Simulation summary

amorphous In-Zn-O with In:Zn = 1:2, O atom (bonded to 1 In and 3 Zn; 3.65 Å from the defect) at an O vacancy (charge +2; the missing O was bonded to 2 In and 2 Zn; nearest metals Zn at 2.3 Å, Zn at 2.3 Å, In at 2.7 Å, In at 3.0 Å and Zn at 3.0 Å) by r2SCAN (remark: such values missed their lab check; a learned potential made the glass) → quadrupole coupling C_Q of ¹⁷O -2.62 MHz, field-gradient asymmetry η 0.29
SiH3CH3(ads) → SiH2CH3(ads) + H(ads) over Si-precovered (14.4 per nm²) Ru/Si-terminated RuSi(110) of the CsCl type, surface cell area 0.97 nm² by rev-vdW-DF2 (remark: not checked against measurements; the surface itself rearranges) → reaction energy (each species adsorbed separately) -0.38 eV
amorphous In-Zn-O with In:Zn = 5:1, O atom (bonded to 3 In and 1 Zn; to 3 In without the defect; 3.05 Å from the defect) at an O vacancy (charge 0; the missing O was bonded to 4 In; nearest metals In at 1.9 Å, In at 2.3 Å, In at 2.5 Å, In at 2.7 Å and Zn at 3.1 Å) by HSE06 on r2SCAN geometries (remark: such values missed their lab check; a learned potential made the glass; it may ionize in a larger cell) → quadrupole coupling C_Q of ¹⁷O -3.08 MHz
bixbyite In2O3, Ga_In–Mo_In complex, charge +1, spin 1, on the In site with 6 O at a mean 2.18 Å and the In site with 6 O at a mean 2.19 Å, about C1 symmetry, nucleus: Ga with 6 O at 2.00 to 2.24 Å, part of the defect, 3.35 Å from the atom with the most spin by r2SCAN on HSE06 geometries (remark: the isotropic part lacks core polarization; in a test radical the isotropic part was over 25% off the all-electron value) → isotropic ⁶⁹Ga hyperfine coupling a 83.3 MHz, axial ⁶⁹Ga hyperfine coupling b (A∥ = a + 2b) 1.32 MHz